First-principles data

| Crystal | Symmetry | System | Method | Effective mass of electrons [m₀] |
|---|---|---|---|---|
| Si₂As₃PO₁₄ | P1, No. 1 | - | DFT-PBEsol | 0.50 |
| HgZn3S4 | P3m1 | +3.38% shear strain between [1-100] and [11-20] | DFT (r2SCAN) | 0.17 |
| Zn₃Al₂SnO₈ | Cm, No. 8 | same cell size and shape as Cd₃Al₂SnO₈ | DFT (r2SCAN) | 0.26 |
| Y₃CF₅ | P-62m, No. 189 | pressure: 4 GPa | GLLB-SC | 0.55 |